Relaxed structures from a DFT study of an adlayer of Al(CH3) on Ir(100)

They can include metastable forms and reference structures, such as a clean host or a free molecule. Learned potentials proposed many of the starting structures, and made any amorphous part.

A slab (Al14C14H42Ir80), relaxed in rev-vdW-DF2 with the first 48 atoms held:
150
Lattice="10.9144 0 0 0 10.9144 0 0 0 25" pbc="T T F"
Ir 0 0 6
Ir 2.729 0 6
Ir 5.457 0 6
Ir 8.186 0 6
Ir 0 2.729 6
Ir 2.729 2.729 6
Ir 5.457 2.729 6
Ir 8.186 2.729 6
Ir 0 5.457 6
Ir 2.729 5.457 6
Ir 5.457 5.457 6
Ir 8.186 5.457 6
Ir 0 8.186 6
Ir 2.729 8.186 6
Ir 5.457 8.186 6
Ir 8.186 8.186 6
Ir 1.364 1.364 7.929
Ir 4.093 1.364 7.929
Ir 6.822 1.364 7.929
Ir 9.55 1.364 7.929
Ir 1.364 4.093 7.929
Ir 4.093 4.093 7.929
Ir 6.822 4.093 7.929
Ir 9.55 4.093 7.929
Ir 1.364 6.822 7.929
Ir 4.093 6.822 7.929
Ir 6.822 6.822 7.929
Ir 9.55 6.822 7.929
Ir 1.364 9.55 7.929
Ir 4.093 9.55 7.929
Ir 6.822 9.55 7.929
Ir 9.55 9.55 7.929
Ir 0 0 9.859
Ir 2.729 0 9.859
Ir 5.457 0 9.859
Ir 8.186 0 9.859
Ir 0 2.729 9.859
Ir 2.729 2.729 9.859
Ir 5.457 2.729 9.859
Ir 8.186 2.729 9.859
Ir 0 5.457 9.859
Ir 2.729 5.457 9.859
Ir 5.457 5.457 9.859
Ir 8.186 5.457 9.859
Ir 0 8.186 9.859
Ir 2.729 8.186 9.859
Ir 5.457 8.186 9.859
Ir 8.186 8.186 9.859
Ir 1.342 1.362 11.779
Ir 4.106 1.364 11.777
Ir 6.826 1.382 11.812
Ir 9.539 1.372 11.835
Ir 1.341 4.098 11.782
Ir 4.094 4.094 11.796
Ir 6.811 4.058 11.796
Ir 9.541 4.084 11.81
Ir 1.365 6.821 11.796
Ir 4.088 6.834 11.765
Ir 6.835 6.827 11.781
Ir 9.572 6.817 11.794
Ir 1.348 9.539 11.789
Ir 4.1 9.548 11.79
Ir 6.833 9.564 11.772
Ir 9.544 9.554 11.814
Ir 2.704 2.731 13.61
Ir 5.472 5.493 13.586
Ir 5.493 0.001 13.707
Ir 2.755 5.447 13.683
Ir 8.183 5.463 13.674
Ir 5.473 8.186 13.686
Ir 8.181 8.175 13.678
Ir 2.697 10.895 13.701
Ir 0.019 2.738 13.82
Ir 8.163 2.763 13.832
Ir 0.016 5.446 13.8
Ir 2.739 8.154 13.786
Ir 10.909 8.163 13.798
Ir 8.143 10.909 13.849
Ir 10.912 10.902 13.801
Ir 5.452 2.862 13.985
Al 4.064 1.293 15.178
Al 4.105 9.533 15.338
Al 1.366 1.367 15.422
Al 9.535 1.363 15.443
Al 4.271 6.687 15.373
Al 1.37 6.79 15.443
Al 9.352 6.813 15.411
Al 9.55 9.534 15.431
Al 1.632 4.086 15.466
Al 9.602 4.101 15.463
Al 6.757 4.561 15.501
Al 6.831 9.282 15.458
Al 1.385 9.52 15.453
Al 6.822 1.407 15.551
H 4.002 4.118 15.825
C 4.622 3.229 15.928
H 3.918 2.561 16.51
H 5.349 3.376 16.716
C 4.326 10.603 17.006
H 5.35 0.022 17.069
H 3.677 0.597 17.063
C 9.07 6.663 17.349
C 4.48 6.917 17.325
C 9.169 1.267 17.388
C 1.378 1.371 17.43
C 9.945 3.985 17.415
C 2.267 4.062 17.393
C 1.281 6.696 17.418
C 6.673 9.157 17.448
C 1.861 9.429 17.391
C 9.783 9.433 17.396
H 2.927 4.921 17.509
C 6.625 4.86 17.493
H 5.539 7.081 17.503
H 2.593 8.641 17.544
H 8.542 0.408 17.608
C 6.402 1.676 17.552
H 10.538 3.106 17.634
H 8.591 5.727 17.574
H 8.636 2.151 17.712
H 2.855 3.186 17.669
H 0.809 5.775 17.731
H 6.79 5.913 17.71
H 8.4 7.45 17.668
H 3.965 7.792 17.732
H 10.293 8.514 17.651
H 10.391 10.262 17.742
H 0.801 0.526 17.795
H 5.353 1.819 17.831
H 0.912 2.275 17.808
H 10.489 4.855 17.762
H 0.684 7.506 17.814
H 7.209 8.29 17.83
H 5.651 9.021 17.785
H 2.288 10.339 17.769
H 2.351 1.329 17.934
H 6.921 2.576 17.885
H 5.645 4.613 17.919
H 4.187 6.057 17.935
H 2.248 6.739 17.915
H 10.048 1.194 18.025
H 9.055 3.914 18.044
H 9.952 6.723 17.979
H 1.022 9.211 18.043
H 8.859 9.451 17.969
H 7.067 10.034 17.968
H 4.107 10.139 17.976
H 7.363 4.31 18.082
H 6.77 0.873 18.195
H 1.486 4.142 18.152

A slab (Al14C14H42Ir80), relaxed in rev-vdW-DF2 with the first 48 atoms held:
150
Lattice="10.9144 0 0 0 10.9144 0 0 0 25" pbc="T T F"
Ir 0 0 6
Ir 2.729 0 6
Ir 5.457 0 6
Ir 8.186 0 6
Ir 0 2.729 6
Ir 2.729 2.729 6
Ir 5.457 2.729 6
Ir 8.186 2.729 6
Ir 0 5.457 6
Ir 2.729 5.457 6
Ir 5.457 5.457 6
Ir 8.186 5.457 6
Ir 0 8.186 6
Ir 2.729 8.186 6
Ir 5.457 8.186 6
Ir 8.186 8.186 6
Ir 1.364 1.364 7.929
Ir 4.093 1.364 7.929
Ir 6.822 1.364 7.929
Ir 9.55 1.364 7.929
Ir 1.364 4.093 7.929
Ir 4.093 4.093 7.929
Ir 6.822 4.093 7.929
Ir 9.55 4.093 7.929
Ir 1.364 6.822 7.929
Ir 4.093 6.822 7.929
Ir 6.822 6.822 7.929
Ir 9.55 6.822 7.929
Ir 1.364 9.55 7.929
Ir 4.093 9.55 7.929
Ir 6.822 9.55 7.929
Ir 9.55 9.55 7.929
Ir 0 0 9.859
Ir 2.729 0 9.859
Ir 5.457 0 9.859
Ir 8.186 0 9.859
Ir 0 2.729 9.859
Ir 2.729 2.729 9.859
Ir 5.457 2.729 9.859
Ir 8.186 2.729 9.859
Ir 0 5.457 9.859
Ir 2.729 5.457 9.859
Ir 5.457 5.457 9.859
Ir 8.186 5.457 9.859
Ir 0 8.186 9.859
Ir 2.729 8.186 9.859
Ir 5.457 8.186 9.859
Ir 8.186 8.186 9.859
Ir 1.365 1.341 11.774
Ir 4.096 1.359 11.817
Ir 6.819 1.368 11.806
Ir 9.544 1.357 11.813
Ir 1.366 4.099 11.787
Ir 4.105 4.09 11.791
Ir 6.824 4.075 11.775
Ir 9.54 4.093 11.792
Ir 1.366 6.85 11.778
Ir 4.079 6.826 11.79
Ir 6.823 6.824 11.789
Ir 9.563 6.827 11.79
Ir 1.364 9.545 11.818
Ir 9.552 9.546 11.819
Ir 4.089 9.55 11.815
Ir 6.823 9.573 11.785
Ir 0.016 2.728 13.649
Ir 2.711 2.731 13.662
Ir 0.018 5.465 13.655
Ir 2.717 5.463 13.666
Ir 5.466 5.456 13.658
Ir 8.183 5.459 13.676
Ir 5.474 8.185 13.663
Ir 8.165 8.18 13.684
Ir 0.008 0.015 13.791
Ir 2.715 0.014 13.791
Ir 8.181 2.749 13.795
Ir 5.462 2.757 13.807
Ir 10.913 8.139 13.837
Ir 2.728 8.151 13.832
Ir 5.472 10.901 13.801
Ir 8.167 10.905 13.79
Al 9.736 4.087 15.343
Al 4.093 1.381 15.438
Al 9.549 1.381 15.443
Al 1.364 1.559 15.441
Al 3.885 4.091 15.373
Al 4.321 6.812 15.383
Al 9.305 6.808 15.432
Al 4.091 9.548 15.425
Al 9.545 9.545 15.411
Al 6.822 1.357 15.473
Al 6.825 4.305 15.458
Al 1.383 6.592 15.533
Al 6.815 9.278 15.509
Al 1.359 9.54 15.462
H 0.543 3.811 17.056
C 10.518 4.372 17.092
H 10.779 5.417 17.102
H 6.021 6.984 17.122
C 3.331 4.378 17.218
C 4.99 6.646 17.21
H 2.375 3.858 17.339
H 3.134 5.43 17.3
C 6.817 1.19 17.437
C 1.359 1.368 17.422
C 4.157 1.821 17.369
C 9.484 1.872 17.367
C 6.902 4.351 17.445
C 8.936 6.663 17.364
C 1.276 9.252 17.398
C 4.027 9.752 17.388
C 9.481 9.808 17.36
H 4.99 2.495 17.531
H 8.658 2.558 17.513
H 5.04 5.604 17.478
H 7.954 7.09 17.544
C 6.772 9.08 17.502
C 1.474 6.519 17.573
H 0.398 8.659 17.607
H 8.574 10.319 17.64
H 5.948 0.633 17.748
H 3.272 2.332 17.69
H 10.375 2.38 17.679
H 8.86 5.625 17.654
H 2.128 8.671 17.705
H 3.179 10.364 17.667
H 10.321 10.416 17.668
H 7.688 0.662 17.791
H 0.476 0.837 17.755
H 2.218 0.802 17.759
H 6.932 5.377 17.799
H 4.92 10.223 17.772
H 6.024 3.885 17.904
H 7.788 3.859 17.854
H 7.637 8.547 17.867
H 5.901 8.552 17.851
H 3.92 8.796 17.9
H 9.517 8.884 17.934
H 4.274 0.976 18.04
H 6.796 2.139 17.966
H 1.376 2.328 17.954
H 3.989 4.116 18.047
H 9.999 4.171 18.031
H 1.468 5.506 17.956
H 0.626 7.024 18.035
H 2.379 7.001 17.959
H 9.655 7.128 18.043
H 4.502 7.16 18.043
H 6.782 10.027 18.026
H 1.24 10.125 18.041
H 9.353 1.046 18.057

A slab (Al14C14H42Ir80), relaxed in rev-vdW-DF2 with the first 48 atoms held:
150
Lattice="10.9144 0 0 0 10.9144 0 0 0 25" pbc="T T F"
Ir 0 0 6
Ir 2.729 0 6
Ir 5.457 0 6
Ir 8.186 0 6
Ir 0 2.729 6
Ir 2.729 2.729 6
Ir 5.457 2.729 6
Ir 8.186 2.729 6
Ir 0 5.457 6
Ir 2.729 5.457 6
Ir 5.457 5.457 6
Ir 8.186 5.457 6
Ir 0 8.186 6
Ir 2.729 8.186 6
Ir 5.457 8.186 6
Ir 8.186 8.186 6
Ir 1.364 1.364 7.929
Ir 4.093 1.364 7.929
Ir 6.822 1.364 7.929
Ir 9.55 1.364 7.929
Ir 1.364 4.093 7.929
Ir 4.093 4.093 7.929
Ir 6.822 4.093 7.929
Ir 9.55 4.093 7.929
Ir 1.364 6.822 7.929
Ir 4.093 6.822 7.929
Ir 6.822 6.822 7.929
Ir 9.55 6.822 7.929
Ir 1.364 9.55 7.929
Ir 4.093 9.55 7.929
Ir 6.822 9.55 7.929
Ir 9.55 9.55 7.929
Ir 0 0 9.859
Ir 2.729 0 9.859
Ir 5.457 0 9.859
Ir 8.186 0 9.859
Ir 0 2.729 9.859
Ir 2.729 2.729 9.859
Ir 5.457 2.729 9.859
Ir 8.186 2.729 9.859
Ir 0 5.457 9.859
Ir 2.729 5.457 9.859
Ir 5.457 5.457 9.859
Ir 8.186 5.457 9.859
Ir 0 8.186 9.859
Ir 2.729 8.186 9.859
Ir 5.457 8.186 9.859
Ir 8.186 8.186 9.859
Ir 4.103 1.346 11.786
Ir 1.365 1.358 11.804
Ir 6.824 1.367 11.816
Ir 9.551 1.37 11.815
Ir 1.351 4.096 11.795
Ir 4.094 4.092 11.786
Ir 6.831 4.07 11.766
Ir 9.551 4.091 11.801
Ir 1.363 6.822 11.801
Ir 4.083 6.844 11.766
Ir 6.82 6.821 11.786
Ir 9.563 6.817 11.795
Ir 1.363 9.543 11.815
Ir 4.09 9.547 11.816
Ir 6.811 9.567 11.785
Ir 9.549 9.555 11.804
Ir 2.751 2.727 13.646
Ir 5.457 5.457 13.591
Ir 8.163 8.186 13.646
Ir 5.455 2.751 13.699
Ir 8.159 5.447 13.651
Ir 2.754 5.465 13.651
Ir 5.459 8.161 13.699
Ir 2.741 0.009 13.791
Ir 5.457 -0.001 13.796
Ir 0.021 2.739 13.786
Ir 8.178 2.768 13.82
Ir -0.001 5.456 13.817
Ir 2.736 8.144 13.82
Ir 10.894 8.173 13.785
Ir 0 10.913 13.778
Ir 8.173 10.903 13.791
Al 1.378 1.374 15.44
Al 6.81 1.388 15.444
Al 9.541 1.366 15.437
Al 4.102 1.541 15.436
Al 1.609 4.079 15.376
Al 6.59 4.288 15.437
Al 4.321 6.622 15.437
Al 9.306 6.834 15.375
Al 6.813 9.371 15.438
Al 1.373 9.547 15.44
Al 4.104 9.525 15.442
Al 9.536 9.539 15.438
Al 9.587 4.11 15.492
Al 1.327 6.802 15.491
H 3.452 3.733 16.963
H 7.455 7.16 16.952
C 2.533 4.323 17.073
H 2.837 5.358 17.072
H 8.074 5.538 17.062
C 8.376 6.573 17.067
C 9.593 1.127 17.396
C 4.146 1.3 17.409
C 6.917 1.726 17.378
C 1.375 1.822 17.368
C 6.414 4.419 17.414
C 4.499 6.479 17.412
C 9.538 9.073 17.361
C 3.997 9.171 17.372
C 6.768 9.595 17.414
C 1.321 9.767 17.404
H 0.534 2.475 17.547
C 9.864 4.236 17.473
C 1.045 6.66 17.47
H 10.378 8.419 17.533
H 3.125 8.555 17.546
H 7.791 2.338 17.557
H 8.743 0.538 17.71
H 10.486 0.609 17.698
H 5.001 0.704 17.702
H 2.258 2.348 17.671
H 6.065 2.289 17.71
H 5.484 3.934 17.736
H 9.991 5.276 17.749
H 4.534 5.445 17.715
H 6.379 5.45 17.726
H 0.91 5.617 17.733
H 5.429 6.961 17.736
H 8.655 8.545 17.659
H 4.85 8.604 17.697
H 5.913 10.189 17.715
H 0.428 10.279 17.718
H 2.171 10.353 17.724
H 3.261 0.785 17.756
H 10.754 3.732 17.844
H 0.157 7.165 17.846
H 7.653 10.106 17.769
H 6.981 0.854 18.02
H 1.27 0.982 18.045
H 9.569 2.058 17.956
H 4.203 2.25 17.956
H 7.227 3.962 17.97
H 2.076 4.128 18.046
H 8.826 6.768 18.043
H 3.686 6.932 17.973
H 6.71 8.639 17.951
H 1.349 8.828 17.951
H 9.643 9.908 18.046
H 3.933 10.037 18.023
H 9.014 3.864 18.053
H 1.896 7.018 18.058

A slab (Al16C16H48Ir80), relaxed in rev-vdW-DF2 with the first 48 atoms held:
160
Lattice="10.9144 0 0 0 10.9144 0 0 0 25" pbc="T T F"
Ir 0 0 6
Ir 2.729 0 6
Ir 5.457 0 6
Ir 8.186 0 6
Ir 0 2.729 6
Ir 2.729 2.729 6
Ir 5.457 2.729 6
Ir 8.186 2.729 6
Ir 0 5.457 6
Ir 2.729 5.457 6
Ir 5.457 5.457 6
Ir 8.186 5.457 6
Ir 0 8.186 6
Ir 2.729 8.186 6
Ir 5.457 8.186 6
Ir 8.186 8.186 6
Ir 1.364 1.364 7.929
Ir 4.093 1.364 7.929
Ir 6.822 1.364 7.929
Ir 9.55 1.364 7.929
Ir 1.364 4.093 7.929
Ir 4.093 4.093 7.929
Ir 6.822 4.093 7.929
Ir 9.55 4.093 7.929
Ir 1.364 6.822 7.929
Ir 4.093 6.822 7.929
Ir 6.822 6.822 7.929
Ir 9.55 6.822 7.929
Ir 1.364 9.55 7.929
Ir 4.093 9.55 7.929
Ir 6.822 9.55 7.929
Ir 9.55 9.55 7.929
Ir 0 0 9.859
Ir 2.729 0 9.859
Ir 5.457 0 9.859
Ir 8.186 0 9.859
Ir 0 2.729 9.859
Ir 2.729 2.729 9.859
Ir 5.457 2.729 9.859
Ir 8.186 2.729 9.859
Ir 0 5.457 9.859
Ir 2.729 5.457 9.859
Ir 5.457 5.457 9.859
Ir 8.186 5.457 9.859
Ir 0 8.186 9.859
Ir 2.729 8.186 9.859
Ir 5.457 8.186 9.859
Ir 8.186 8.186 9.859
Ir 1.365 1.363 11.806
Ir 4.093 1.37 11.795
Ir 6.822 1.363 11.806
Ir 9.55 1.37 11.795
Ir 1.364 4.09 11.776
Ir 4.094 4.095 11.766
Ir 6.821 4.09 11.776
Ir 9.551 4.095 11.766
Ir 1.365 6.82 11.806
Ir 4.093 6.827 11.795
Ir 6.822 6.82 11.806
Ir 9.55 6.827 11.795
Ir 1.364 9.547 11.776
Ir 6.821 9.547 11.776
Ir 4.094 9.552 11.766
Ir 9.551 9.552 11.766
Ir 2.745 5.421 13.746
Ir 8.202 5.422 13.746
Ir 2.745 10.879 13.746
Ir 8.202 10.879 13.746
Ir 2.736 2.763 13.757
Ir 5.454 2.766 13.757
Ir 8.193 2.763 13.757
Ir 10.911 2.766 13.757
Ir 5.44 5.424 13.754
Ir 10.897 5.424 13.754
Ir 2.736 8.221 13.757
Ir 5.454 8.223 13.757
Ir 8.193 8.221 13.757
Ir 10.911 8.223 13.757
Ir 5.44 10.881 13.754
Ir 10.897 10.881 13.754
Al 1.38 1.313 15.276
Al 6.837 1.313 15.276
Al 4.109 1.368 15.328
Al 9.566 1.368 15.328
Al 1.38 6.771 15.276
Al 4.109 6.826 15.328
Al 6.837 6.771 15.276
Al 9.566 6.826 15.329
Al 1.366 4.108 15.501
Al 6.823 4.108 15.501
Al 1.366 9.565 15.501
Al 6.823 9.565 15.501
Al 4.101 4.056 15.62
Al 9.558 4.056 15.619
Al 4.101 9.513 15.62
Al 9.558 9.513 15.619
C 1.269 1.973 17.06
C 6.727 1.972 17.061
H 0.336 2.516 17.084
H 5.793 2.515 17.084
H 2.064 2.707 17.078
H 7.521 2.707 17.079
C 1.269 7.43 17.06
C 6.726 7.429 17.061
H 0.336 7.974 17.083
H 5.793 7.973 17.084
H 2.064 8.164 17.078
H 7.521 8.164 17.079
C 3.894 1.111 17.235
C 9.352 1.111 17.236
C 3.895 6.568 17.235
C 9.352 6.569 17.236
H 3.332 0.195 17.259
H 8.789 0.196 17.26
H 3.332 5.652 17.259
H 8.789 5.653 17.26
C 1.214 4.697 17.449
C 6.671 4.697 17.449
C 1.215 10.154 17.449
C 6.671 10.154 17.449
H 0.369 5.355 17.516
H 5.826 5.354 17.516
H 0.369 10.812 17.516
H 5.826 10.812 17.516
C 4.067 3.787 17.729
C 9.524 3.788 17.729
C 4.067 9.245 17.729
C 9.524 9.245 17.729
H 4.793 0.976 17.828
H 10.25 0.976 17.828
H 3.291 1.811 17.775
H 8.749 1.812 17.775
H 4.793 6.433 17.828
H 10.25 6.433 17.828
H 3.291 7.268 17.775
H 8.749 7.269 17.775
H 2.053 5.244 17.854
H 7.509 5.243 17.854
H 2.053 10.701 17.854
H 7.51 10.7 17.854
H 1.349 1.429 17.997
H 6.807 1.428 17.997
H 1.349 6.886 17.997
H 6.807 6.885 17.997
H 4.709 3 18.103
H 10.166 3.001 18.103
H 3.065 3.553 18.085
H 8.522 3.554 18.085
H 1.037 3.877 18.137
H 6.493 3.876 18.137
H 4.709 8.457 18.103
H 10.166 8.458 18.103
H 3.065 9.01 18.085
H 8.522 9.011 18.085
H 1.037 9.334 18.137
H 6.493 9.334 18.137
H 4.359 4.671 18.281
H 9.817 4.672 18.28
H 4.359 10.128 18.281
H 9.817 10.129 18.28

A slab (Al16C16H48Ir80), relaxed in rev-vdW-DF2 with the first 48 atoms held:
160
Lattice="10.9144 0 0 0 10.9144 0 0 0 25" pbc="T T F"
Ir 0 0 6
Ir 2.729 0 6
Ir 5.457 0 6
Ir 8.186 0 6
Ir 0 2.729 6
Ir 2.729 2.729 6
Ir 5.457 2.729 6
Ir 8.186 2.729 6
Ir 0 5.457 6
Ir 2.729 5.457 6
Ir 5.457 5.457 6
Ir 8.186 5.457 6
Ir 0 8.186 6
Ir 2.729 8.186 6
Ir 5.457 8.186 6
Ir 8.186 8.186 6
Ir 1.364 1.364 7.929
Ir 4.093 1.364 7.929
Ir 6.822 1.364 7.929
Ir 9.55 1.364 7.929
Ir 1.364 4.093 7.929
Ir 4.093 4.093 7.929
Ir 6.822 4.093 7.929
Ir 9.55 4.093 7.929
Ir 1.364 6.822 7.929
Ir 4.093 6.822 7.929
Ir 6.822 6.822 7.929
Ir 9.55 6.822 7.929
Ir 1.364 9.55 7.929
Ir 4.093 9.55 7.929
Ir 6.822 9.55 7.929
Ir 9.55 9.55 7.929
Ir 0 0 9.859
Ir 2.729 0 9.859
Ir 5.457 0 9.859
Ir 8.186 0 9.859
Ir 0 2.729 9.859
Ir 2.729 2.729 9.859
Ir 5.457 2.729 9.859
Ir 8.186 2.729 9.859
Ir 0 5.457 9.859
Ir 2.729 5.457 9.859
Ir 5.457 5.457 9.859
Ir 8.186 5.457 9.859
Ir 0 8.186 9.859
Ir 2.729 8.186 9.859
Ir 5.457 8.186 9.859
Ir 8.186 8.186 9.859
Ir 1.364 1.362 11.798
Ir 4.103 1.368 11.798
Ir 6.821 1.362 11.812
Ir 9.54 1.368 11.798
Ir 1.364 4.093 11.77
Ir 4.099 4.098 11.766
Ir 6.822 4.094 11.779
Ir 9.544 4.098 11.766
Ir 1.364 6.819 11.797
Ir 4.103 6.825 11.798
Ir 6.822 6.82 11.812
Ir 9.54 6.825 11.798
Ir 1.364 9.551 11.77
Ir 4.099 9.555 11.766
Ir 6.822 9.551 11.779
Ir 9.544 9.555 11.766
Ir 2.736 2.756 13.738
Ir 10.907 2.756 13.738
Ir 2.748 5.424 13.741
Ir 10.895 5.424 13.74
Ir 2.735 8.214 13.738
Ir 10.907 8.213 13.738
Ir 2.748 10.881 13.741
Ir 10.895 10.881 13.74
Ir 5.459 2.777 13.754
Ir 8.184 2.777 13.754
Ir 5.448 5.415 13.782
Ir 8.196 5.415 13.782
Ir 5.459 8.234 13.754
Ir 8.184 8.234 13.754
Ir 5.447 10.872 13.783
Ir 8.195 10.872 13.782
Al 1.364 1.298 15.276
Al 6.822 1.346 15.262
Al 4.086 1.383 15.317
Al 9.558 1.383 15.315
Al 1.365 6.755 15.276
Al 4.086 6.84 15.316
Al 6.822 6.802 15.262
Al 9.558 6.84 15.316
Al 1.364 4.076 15.438
Al 1.364 9.534 15.439
Al 4.06 4.059 15.602
Al 9.583 4.059 15.604
Al 4.06 9.516 15.602
Al 9.583 9.517 15.603
Al 6.822 4.168 15.657
Al 6.822 9.627 15.658
C 6.823 2.051 17.027
H 5.943 2.687 17.036
H 7.702 2.69 17.034
C 6.823 7.508 17.027
H 5.943 8.145 17.035
H 7.703 8.147 17.031
C 1.364 1.925 17.075
H 0.496 2.563 17.105
H 2.232 2.565 17.104
C 1.366 7.382 17.074
H 0.497 8.02 17.105
H 2.233 8.023 17.103
H 4.772 0.193 17.218
H 8.874 0.191 17.216
C 4.213 1.114 17.224
C 9.432 1.113 17.222
H 4.772 5.65 17.214
H 8.877 5.648 17.219
C 4.213 6.571 17.222
C 9.433 6.571 17.224
C 1.363 4.658 17.351
C 1.364 10.115 17.352
H 0.5 5.273 17.519
H 2.227 5.271 17.52
H 0.501 10.729 17.521
H 2.228 10.729 17.52
H 3.272 0.939 17.729
H 10.372 0.94 17.729
C 3.999 3.787 17.7
C 9.644 3.785 17.704
C 6.821 4.741 17.724
H 3.272 6.396 17.728
H 10.373 6.399 17.731
C 4 9.243 17.7
C 9.645 9.243 17.702
C 6.822 10.197 17.726
H 4.778 1.769 17.861
H 8.865 1.769 17.855
H 4.779 7.226 17.859
H 8.865 7.226 17.857
H 1.365 1.356 18.001
H 6.826 1.528 17.981
H 3.326 3.012 18.045
H 10.317 3.01 18.049
H 1.367 6.814 18
H 6.827 6.988 17.982
H 3.327 8.467 18.044
H 10.318 8.469 18.047
H 4.975 3.528 18.102
H 8.668 3.526 18.107
H 1.362 3.881 18.108
H 5.964 5.314 18.057
H 7.678 5.313 18.054
H 4.976 8.985 18.102
H 8.669 8.983 18.104
H 1.365 9.337 18.108
H 5.965 10.77 18.059
H 7.679 10.769 18.057
H 3.709 4.677 18.243
H 9.935 4.675 18.248
H 3.709 10.133 18.244
H 9.934 10.133 18.247
H 6.822 3.837 18.337
H 6.822 9.293 18.338

A slab (Al16C16H48Ir80), relaxed in rev-vdW-DF2 with the first 48 atoms held:
160
Lattice="10.9144 0 0 0 10.9144 0 0 0 25" pbc="T T F"
Ir 0 0 6
Ir 2.729 0 6
Ir 5.457 0 6
Ir 8.186 0 6
Ir 0 2.729 6
Ir 2.729 2.729 6
Ir 5.457 2.729 6
Ir 8.186 2.729 6
Ir 0 5.457 6
Ir 2.729 5.457 6
Ir 5.457 5.457 6
Ir 8.186 5.457 6
Ir 0 8.186 6
Ir 2.729 8.186 6
Ir 5.457 8.186 6
Ir 8.186 8.186 6
Ir 1.364 1.364 7.929
Ir 4.093 1.364 7.929
Ir 6.822 1.364 7.929
Ir 9.55 1.364 7.929
Ir 1.364 4.093 7.929
Ir 4.093 4.093 7.929
Ir 6.822 4.093 7.929
Ir 9.55 4.093 7.929
Ir 1.364 6.822 7.929
Ir 4.093 6.822 7.929
Ir 6.822 6.822 7.929
Ir 9.55 6.822 7.929
Ir 1.364 9.55 7.929
Ir 4.093 9.55 7.929
Ir 6.822 9.55 7.929
Ir 9.55 9.55 7.929
Ir 0 0 9.859
Ir 2.729 0 9.859
Ir 5.457 0 9.859
Ir 8.186 0 9.859
Ir 0 2.729 9.859
Ir 2.729 2.729 9.859
Ir 5.457 2.729 9.859
Ir 8.186 2.729 9.859
Ir 0 5.457 9.859
Ir 2.729 5.457 9.859
Ir 5.457 5.457 9.859
Ir 8.186 5.457 9.859
Ir 0 8.186 9.859
Ir 2.729 8.186 9.859
Ir 5.457 8.186 9.859
Ir 8.186 8.186 9.859
Ir 1.37 1.362 11.803
Ir 4.08 1.37 11.78
Ir 6.815 1.361 11.782
Ir 9.561 1.369 11.778
Ir 1.359 4.091 11.803
Ir 4.082 4.097 11.778
Ir 6.828 4.089 11.782
Ir 9.562 4.098 11.78
Ir 1.37 6.819 11.803
Ir 4.08 6.827 11.78
Ir 6.815 6.818 11.782
Ir 9.561 6.826 11.778
Ir 1.359 9.548 11.803
Ir 6.828 9.547 11.782
Ir 4.082 9.554 11.778
Ir 9.562 9.556 11.78
Ir 8.203 0.015 13.738
Ir 5.44 2.744 13.739
Ir 8.205 2.705 13.717
Ir 5.438 5.434 13.716
Ir 8.203 5.473 13.738
Ir 5.44 8.201 13.739
Ir 8.205 8.162 13.716
Ir 5.438 10.891 13.716
Ir 10.904 0.031 13.785
Ir 10.908 2.715 13.774
Ir 2.738 2.76 13.785
Ir 2.736 5.443 13.774
Ir 10.905 5.488 13.785
Ir 2.738 8.217 13.785
Ir 10.908 8.172 13.774
Ir 2.735 10.901 13.774
Al 4.115 1.349 15.327
Al 6.811 1.316 15.323
Al 6.832 4.045 15.325
Al 9.528 4.078 15.327
Al 4.114 6.806 15.327
Al 6.811 6.773 15.323
Al 6.832 9.502 15.325
Al 9.528 9.535 15.327
Al 1.385 1.372 15.42
Al 1.344 4.101 15.421
Al 1.385 6.829 15.419
Al 1.343 9.558 15.421
Al 9.513 1.343 15.66
Al 4.13 4.071 15.66
Al 9.513 6.8 15.66
Al 4.13 9.528 15.66
C 6.887 1.968 17.15
H 5.983 2.549 17.219
H 7.709 2.65 17.245
C 6.756 4.697 17.153
H 7.66 5.278 17.223
H 5.934 5.379 17.249
C 6.887 7.425 17.15
H 5.984 8.006 17.219
H 7.709 8.108 17.245
C 6.756 10.154 17.153
H 7.659 10.735 17.223
H 5.934 10.836 17.249
C 4.065 1.151 17.25
C 1.48 1.932 17.313
C 9.578 3.88 17.25
C 1.249 4.661 17.316
C 4.065 6.608 17.25
C 1.48 7.389 17.313
C 9.578 9.337 17.251
C 1.249 10.118 17.316
H 0.594 0.055 17.359
H 2.135 2.783 17.355
H 0.594 5.512 17.359
H 2.135 8.241 17.355
H 3.392 0.345 17.466
H 10.252 3.074 17.466
H 3.392 5.801 17.465
H 10.252 8.532 17.467
H 3.596 2.012 17.669
H 0.522 2.256 17.691
H 10.047 4.741 17.669
H 2.207 4.984 17.694
H 3.596 7.468 17.669
H 0.522 7.713 17.69
H 10.047 10.199 17.668
H 2.207 10.442 17.693
H 4.976 1.008 17.815
C 9.415 1.144 17.792
H 8.667 3.736 17.815
C 4.228 3.872 17.793
H 4.976 6.465 17.815
C 9.415 6.601 17.792
H 8.667 9.194 17.816
C 4.228 9.329 17.792
H 1.848 1.219 18.036
H 6.917 1.304 18.007
H 0.881 3.947 18.038
H 6.726 4.031 18.008
H 1.848 6.676 18.036
H 6.917 6.761 18.007
H 0.881 9.404 18.038
H 6.726 9.488 18.008
H 8.728 0.38 18.139
H 4.916 3.108 18.138
H 8.728 5.837 18.139
H 4.916 8.565 18.138
H 10.377 0.899 18.249
H 3.266 3.625 18.249
H 10.377 6.356 18.249
H 3.266 9.082 18.248
H 9.085 2.043 18.294
H 4.557 4.771 18.295
H 9.085 7.5 18.294
H 4.557 10.228 18.294
